{"compound": "amorphous In-Ga-Zn-O (In:Ga:Zn = 2:1:2)", "system": "H atom (neighbours Ga at 1.61 Å (which has 3 O), Zn at 1.86 Å (4 O); nearest O at 2.78 and 2.83 Å) at an O vacancy holding one H (charge +1; as H on metal; the missing O was bonded to 2 Ga and 1 Zn; nearest metals Ga at 1.7 Å, Zn at 2.1 Å, Ga at 2.8 Å, Zn at 2.9 Å and In at 3.4 Å)", "method": "HSE06 on r2SCAN geometries", "remark": "such values missed their lab check, which had only other elements; a learned potential made the glass; includes a lasting rearrangement of the glass", "nuclear quadrupole coupling constant C_Q of ²H [MHz]": 0.079, "quadrupolar asymmetry": 0.13}
{"compound": "CaF2", "space_group": "Fm-3m", "system": "La substitutional on Ca (La_Ca), spin-polarized, total moment 0 μB at charge state -1 and 1 μB at charge state -2", "method": "DFT (r2SCAN)", "remark": "one charge would lose its carrier to a band", "configuration coordinate displacement ΔQ for the -1/-2 transition [amu^½ Å]": 1.50, "maximum displacement of any atom between the q = -1 and q = -2 geometries [Å]": 0.08}